{"formula": "Br-adsorbed Al(110) (θ = 13.3 Br/nm², initially adsorbate-free surface)", "case": "lateral cell area of 0.90 nm²", "xc": "r²SCAN+rVV10", "remark": "a rebuilt layer, which a real surface needn't reach", "mean Bader charge before the modification (surface Al bonded to 1 Br of the added atoms) [e]": -0.07, "mean Bader charge after the modification (surface Al bonded to 1 Br of the added atoms) [e]": 0.33, "mean length of the intact back bonds to Al before the modification (surface Al bonded to 1 Br of the added atoms) [Å]": 2.785, "mean length of the intact back bonds to Al after the modification (surface Al bonded to 1 Br of the added atoms) [Å]": 2.765}